{"formula": "CoPtAl2", "sg": "P1", "xc": "DFT-PBEsol", "mean atomic volume [Å³/atom]": 13}
{"formula": "BaFePdP2", "sg": "F222", "case": "using the BaFeNiP2 cell parameters", "xc": "MACE-MPA-0 (machine-learned potential)", "bulk modulus K [GPa]": 102}